{"formula": "Mo₃N₂", "sg": "R-3m", "case": "isolated Li solute atom", "xc": "DFT-r2SCAN", "enthalpy of solution of Li substituting for Mo [eV]": -1.22, "solution energy of Li on the Mo site at saturation [eV]": 0.24, "change in supercell volume on replacing one molybdenum atom with lithium [Å3]": -2.3}